DFT results

Crystal & Symmetry & System & Method & Remark & Result \\
\hline
hexagonal GaN & - & Fe$_{\mathrm{Ga}}$-N$_{\mathrm{i}}$ pair & HSE06 & - & binding energy (positive if they attract) (Fermi level at the valence band's top) 0.56 eV; binding energy (positive if they attract) (Fermi level at mid-gap) 0.65 eV; binding energy (positive if they attract) (Fermi level at the conduction band's bottom) 0.60 eV; binding energy (positive if they attract) (between neutral defects) 1.05 eV \\
m-HfO$_{2}$ & - & Al$_{\mathrm{Hf}}$-Li$_{\mathrm{i}}$ pair & HSE06 & some electrons of Al_Hf–Li_i(-1) may be the host's own; some electrons of Li_i(-1) may be the host's own & binding energy (positive if they attract) (Fermi level at the conduction band's bottom) 0.65 eV \\
α-Al$_{2}$O$_{3}$ & No. 167 & La$_{\mathrm{Al}}$-La$_{\mathrm{Al}}$ pair & PBE0 & - & binding energy (positive if they attract) (La_Al(+1) + La_Al(+1) → La_Al–La_Al(+2)) 0.26 eV; binding energy (positive if they attract) (La_Al(0) + La_Al(+1) → La_Al–La_Al(+1)) 0.51 eV; binding energy (positive if they attract) (La_Al(0) + La_Al(0) → La_Al–La_Al(0)) 0.22 eV \\
α-quartz SiO$_{2}$ & - & C$_{\mathrm{Si}}$-V$_{\mathrm{Si}}$ pair & HSE06 & the host may rearrange around C_Si–v_Si(-1); C_Si–v_Si can rearrange into a lower defect & binding energy (positive if they attract) (C_Si(0) + v_Si(-1) → C_Si–v_Si(-1)) 1.07 eV \\
HfZrO$_{4}$ & No. 7 & F$_{\mathrm{O}}$-Mg$_{\mathrm{Hf}}$ pair, ordered mixed crystal & HSE06 & the host may rearrange around F_O–Mg_Hf(+1); the host may rearrange around Mg_Hf(0) & binding energy (positive if they attract) (F_O(+1) + Mg_Hf(0) → F_O–Mg_Hf(+1)) 1.28 eV \\
m-ZrO$_{2}$ & - & C$_{\mathrm{O}}$-H$_{\mathrm{i}}$ pair & HSE06 & C_O–H_i(+7) may not be converged; C_O(+6) may not be converged & binding energy (positive if they attract) (Fermi level at the host's own trapped hole's level) -0.58 eV \\